DFT results

r²SCAN gives rhombohedral Hg$_{4}$SeTe$_{4}$Zn (space group R3m, No. 160) a crystal density of 7.343 g/cm^3, an average nearest-neighbor distance ⟨d$_{NN}$⟩ of 2.737 Å, a unit-cell edge length a of 4.532 Å, a unit-cell edge length c of 55.56 Å and an average nearest-neighbor distance at the 4-coordinate Hg site of 2.796 Å. GGA-PBEsol gives hexagonal Ge$_{3}$Pt$_{7}$Si (space group P-6m2, No. 187) a crystal density of 15.55 g/cm^3, an average nearest-neighbor distance ⟨d$_{NN}$⟩ of 2.544 Å, a unit-cell edge length a of 4.101 Å, a unit-cell edge length c of 11.82 Å and a d$_{avg}$ (Pt site to first-shell neighbours) of 2.793 Å.